First-principles data

Compound & System & Method & Remark & Result \\
\hline
gas-phase reaction Sc(SiH3)Cl2 → ScCl2 + SiH3 & - & ωB97M-V//PBE0-D3(BJ) & not checked against measurements & bond dissociation enthalpy at 298 K 223.7 kJ mol⁻¹; ΔG (298 K, 1 bar) 184 kJ mol⁻¹; ΔG (500 K, 1 bar) 155 kJ mol⁻¹; ΔG (700 K, 1 bar) 127 kJ mol⁻¹ \\
the gas-phase reaction Mo(OtBu)4 → Mo(OtBu)3 + OtBu & - & ωB97M-V//PBE0-D3(BJ) & not checked against measurements; a ground state's spin is unsure & bond dissociation enthalpy at 298 K 319.6 kJ mol⁻¹; ΔG (298 K, 1 bar) 259 kJ mol⁻¹; ΔG (500 K, 1 bar) 216 kJ mol⁻¹; ΔG (700 K, 1 bar) 173 kJ mol⁻¹ \\
the gas-phase reaction CBr3 → CBr2 + Br & - & r²SCAN-D4//PBE0-D3(BJ) & the program warned about an electronic state & bond dissociation enthalpy at 298 K 239.0 kJ mol⁻¹ \\
gas-phase reaction ReCp(CO)2(CNMe) → ReCp(CO)2 + CNMe & CNMe: methyl isocyanide & ωB97M(2)//PBE0-D3(BJ) & not checked against measurements & bond dissociation enthalpy at 298 K 289.8 kJ mol⁻¹ \\
the gas-phase reaction Si(NHtBu)4 → Si(NHtBu)3 + NHtBu & - & PBE0-D3(BJ) & not checked against measurements & bond dissociation enthalpy at 298 K 407.6 kJ mol⁻¹; ΔS_rxn at 298 K and 1 bar 212 J/(mol K) \\
gas-phase reaction SCl2 → SCl + Cl & - & ωB97M-V//PBE0-D3(BJ) & not checked against measurements & bond dissociation enthalpy at 298 K 257.5 kJ mol⁻¹; ΔG (298 K, 1 bar) 222 kJ mol⁻¹; ΔG (500 K, 1 bar) 197 kJ mol⁻¹; ΔG (700 K, 1 bar) 172 kJ mol⁻¹ \\
gas-phase reaction SeMe(NEtMe) → SeMe + NEtMe & - & PBE0-D3(BJ) & not checked against measurements & bond dissociation enthalpy at 298 K 191.6 kJ mol⁻¹; ΔS_rxn at 298 K and 1 bar 178 J/(mol K) \\
gas-phase reaction TaF2Cl3 → TaF2Cl2 + Cl & - & ωB97M-V//PBE0-D3(BJ) & - & bond dissociation enthalpy at 298 K 382.0 kJ mol⁻¹; ΔG (298 K, 1 bar) 337 kJ mol⁻¹; ΔG (500 K, 1 bar) 305 kJ mol⁻¹; ΔG (700 K, 1 bar) 274 kJ mol⁻¹ \\
gas-phase reaction ZnH(SMe) → ZnH + SMe & - & ωB97M-V//PBE0-D3(BJ) & not checked against measurements & bond dissociation enthalpy at 298 K 327.5 kJ mol⁻¹; ΔG (298 K, 1 bar) 287 kJ mol⁻¹; ΔG (500 K, 1 bar) 258 kJ mol⁻¹; ΔG (700 K, 1 bar) 230 kJ mol⁻¹ \\
gas-phase reaction Bi(NMe2)3 → Bi(NMe2)2 + NMe2 & - & r²SCAN-D4//PBE0-D3(BJ) & not checked against measurements & bond dissociation enthalpy at 298 K 167.9 kJ mol⁻¹ \\
the gas-phase reaction Si(NMe2)2(OiPr)2 → Si(NMe2)2(OiPr) + OiPr & - & ωB97M(2)//PBE0-D3(BJ) & not checked against measurements & bond dissociation enthalpy at 298 K 524.4 kJ mol⁻¹ \\
the gas-phase reaction BiMe2(OMe) → BiMe2 + OMe & - & PBE0-D3(BJ) & not checked against measurements & bond dissociation enthalpy at 298 K 234.6 kJ mol⁻¹; ΔS_rxn at 298 K and 1 bar 163 J/(mol K) \\